| crystal | system | functional | result |
|---|---|---|---|
| intermediate formed during Si–N scission of Si(OH)3-N(CH3)SiH3 (SiCN model cluster) by HF2⁻ in water | 3 further explicit waters, etchant at 1 mol/L, associative path; at this point: adduct | B3LYP-D4/C-PCM | Si-N distance (bond to the leaving group) 2.013 Å; Si-F distance (new bond) 1.710 Å; angle between the new bond and the bond to the leaving group 175 degrees |
| first transition state in the aqueous cleavage of the Si-N bond of Si(NH2)2(OH)-NH2 (a cluster model of silicon nitride) by HF2⁻ with NH4⁺ | 3 further explicit waters, etchant at 1 mol/L, its parts already together, associative path; at this point: Si-F forms | B3LYP-D4/C-PCM | Si-N distance (bond to the leaving group) 1.845 Å; magnitude of the imaginary frequency 148 cm-1; Si-F distance (forming bond) 2.393 Å; angle between the forming bond and the bond to the leaving group 75 degrees |